Formula & Symmetry & System & Theory & E$_{form}$ [eV atom⁻¹] \\
\hline
monoclinic Rb$_{2}$CuBeCl$_{6}$ & P2$_{1}$/m, No. 11 & - & r2SCAN+rVV10 & -1.72 \\
tetragonal Co$_{3}$Rh$_{4}$Cd & P4/mmm, No. 123 & - & r²SCAN & 0.02 \\
rhombohedral Na$_{3}$Cu$_{7}$S$_{7}$ & R3m, No. 160 & - & r²SCAN & -0.58 \\
Mn2ZrSe4 & Cmmm & - & r²SCAN & -1.17 \\
Li3TiAg4 & P4/nmm & - & r²SCAN & -0.07 \\
orthorhombic RbSiON & Iba2, No. 45 & - & r²SCAN & -1.80 \\
MnGe & P63/mmc & no spin & r²SCAN & 0.30 \\
trigonal K$_{3}$Au$_{5}$Si$_{2}$ & P-3m1, No. 164 & - & r²SCAN & -0.38 \\